crystal; case; method; remark; mean bond length of O bound to 3 cations (at the face with the lower vacuum level) [Å]; mean Bader charge of O bound to 3 cations (at the face with the lower vacuum level) [e]; mean bond length of OH bound to 1 cation (at the face with the lower vacuum level) [Å]; mean Bader charge of OH bound to 1 cation (at the face with the lower vacuum level) [e]; mean bond length of OH bound to 2 cations (at the face with the lower vacuum level) [Å]; mean Bader charge of OH bound to 2 cations (at the face with the lower vacuum level) [e]
free-standing (110) slab of cubic (Fm-3m) ZrO₂ with 8 cation layers; with 3 adsorbed H₂O per face in a 36 Å² surface unit cell; r2SCAN+rVV10; "not checked against measurements; the film left that phase as it relaxed, and what it became depends on the search; some molecules are loosely bound and turn easily; sensitive to the arrangement of H"; 2.09; -1.31; 2.11; -0.69; 2.19; -0.70